DFT results

Within r²SCAN, Os$_{4}$Ta$_{3}$Li(112) [I4/mmm] is found to have an E$_{vac}$ − E$_{F}$ of 4.12 eV.
The (11-1) surface of ZrAsP [C2/m] was studied in r²SCAN, where its E$_{vac}$ − E$_{F}$ equals 4.63 eV.
The (111) surface of Sc2NiGa [Fm-3m] was studied in r²SCAN, where its E$_{vac}$ − E$_{F}$ equals 3.07 eV.
Ag$_{2}$Sm$_{5}$Sb(100) [I4/mcm] was studied in r2SCAN+rVV10, where its E$_{vac}$ − E$_{F}$ equals 3.13 eV.
Within r2SCAN+rVV10, FeB-type LaSi(101) is found to have an E$_{vac}$ − E$_{F}$ of 2.63 eV.
AlGa$_{2}$Ta(110) [I$\bar{4}$m2] was studied in r²SCAN, where its E$_{vac}$ − E$_{F}$ equals 3.97 eV.
Within r²SCAN, the (11-20) surface of CaPd5 [P6/mmm] is found to have an E$_{vac}$ − E$_{F}$ of 4.39 eV.
Within r²SCAN, the (001) surface of W9InAs2 [P4/mmm] is found to have an E$_{vac}$ − E$_{F}$ of 3.74 eV.
Within r2SCAN+rVV10, Ir$_{2}$CsB$_{2}$(110) [Fddd] is found to have an E$_{vac}$ − E$_{F}$ of 3.14 eV.
Within r²SCAN, Ti$_{8}$P$_{9}$(101) [C2/m] is found to have an E$_{vac}$ − E$_{F}$ of 4.32 eV.
Ru$_{2}$V$_{2}$Ti(105) [I4/mmm] was studied in r²SCAN, where its E$_{vac}$ − E$_{F}$ equals 4.58 eV.
Ga$_{3}$PtNi$_{2}$(013) [P2$_{1}$2$_{1}$2$_{1}$] (ISPIN = 1) was studied in r²SCAN, where its E$_{vac}$ − E$_{F}$ equals 4.77 eV.
FeYB$_{2}$(101) [Pnma] was studied in r²SCAN, where its E$_{vac}$ − E$_{F}$ equals 2.66 eV.
The (010) surface of Y2In12Sn10PTe23 [Imm2] was studied in r2SCAN+rVV10, where its E$_{vac}$ − E$_{F}$ equals 4.45 eV.
Ni$_{4}$B$_{3}$(310) [C222$_{1}$] (ISPIN = 1) was studied in r²SCAN, where its E$_{vac}$ − E$_{F}$ equals 5.19 eV.
Within r2SCAN+rVV10, RhGeRuTe$_{3}$(001) [P2$_{1}$] is found to have an E$_{vac}$ − E$_{F}$ of 4.48 eV.